Simulation summary

Calculations on an O atom (bonded to 2 In and 2 Zn; 2.94 Å from the defect) at interstitial H (charge -1; as a hydroxyl; nearest metals Ga at 2.4 Å, Zn at 2.5 Å, Zn at 2.6 Å, In at 2.7 Å and In at 2.8 Å) in a-InGaZnO4 obtained at a quenching rate of 3 K ps⁻¹ with DFT (r2SCAN) (remark: not checked against measurements; a learned potential made the glass; metals trap two of the electrons, and in HSE06 such forms are almost never as stable as charge +1; includes a lasting rearrangement of the glass; without the cell's charged background, about 0.2 eV higher per unit of positive charge; with the core hole its sign may differ) yield an initial-state oxygen 1s core-electron binding energy minus its mean value in the film without defects of -0.19 eV and an O 1s BE shift (initial state only, same atom, defective minus pristine) of 0.01 eV.